{"formula": "Sc2In4O9", "sg": "P-3c1", "xc": "r2SCAN meta-GGA", "mean phonon frequency (Sc) [cm-1]": 281, "mean phonon frequency (In) [cm-1]": 173, "mean phonon frequency (O) [cm-1]": 422}
{"formula": "rhombohedral Y6RhO12", "sg": "R-3, No. 148", "xc": "r2SCAN meta-GGA", "mean phonon frequency (Y) [cm-1]": 186, "mean phonon frequency (Rh) [cm-1]": 257, "mean phonon frequency (O) [cm-1]": 404}